Compound	Symmetry	Case	Functional	Result
anatase-type SnO₂	I4₁/amd, tetragonal	under uniaxial strain of -3% in the [110] direction	rigid-ion Morse (force field)	energy relative to the unstrained cell 7.157 meV/atom; uniaxial stress, positive in tension -5.694 GPa
ordered PbSe₀.₄Te₀.₆	C2/m, monoclinic	-1% equibiaxial strain in (001)	LDA	energy relative to the unstrained cell 2.131 meV/atom; mean in-plane stress, positive in tension -1.156 GPa
ordered Sc₀.₅In₀.₅N	P4/mmm, tetragonal	+2.25% shear deformation between [100] and [001]	MACE-MPA-0 (machine-learned potential)	energy relative to the unstrained cell 2.315 meV/atom; shear stress 2.686 GPa
RuCo3GeSi3	R3	+0.75% biaxial strain in the (0001) plane	PET-OMat-S (machine-learned potential)	energy relative to the unstrained cell 1.407 meV/atom; mean in-plane stress, positive in tension 2.498 GPa
ordered TiGe₀.₅Si₁.₅	C222, orthorhombic	+2.4% [001] uniaxial strain, lateral dimensions fixed	MACE-MPA-0 (machine-learned potential)	energy relative to the unstrained cell 6.731 meV/atom; uniaxial stress, positive in tension 6.112 GPa
WMoS₂Se₂	P-6m2, hexagonal	-4.5% equibiaxial strain in (0001)	MACE-MPA-0+D3(BJ) (machine-learned potential)	energy relative to the unstrained cell 69.59 meV/atom; mean in-plane stress, positive in tension -14.18 GPa
ordered Nb₀.₅Ta₀.₅P	P-6m2, hexagonal	-3% [1-100] uniaxial strain, lateral dimensions fixed	PET-OMAD-S (machine-learned potential)	energy relative to the unstrained cell 11.67 meV/atom; uniaxial stress, positive in tension -8.304 GPa
BaPbZr₂O₆	Pmm2, orthorhombic	-3.6% [100] uniaxial strain, lateral dimensions fixed	PET-OMat-S (machine-learned potential)	energy relative to the unstrained cell 16.50 meV/atom; uniaxial stress, positive in tension -9.965 GPa